Calculated properties

Formula, Symmetry, System, Method, Remark, ΔE (vs. P4/mmm phase) [meV per atom]
Ba2ZrTiO6, Fm-3m, -, DFT-PBE, -, -10.65
CuIn, P4/mmm, optimized from a Cmmm geometry, PBE+D2, doubtful: it includes the strain energy of another functional's geometry, 2.74
BaCaZr2O6, Cmmm, -, DFT-PBEsol, doubtful: it includes the strain energy of another functional's geometry, -17.18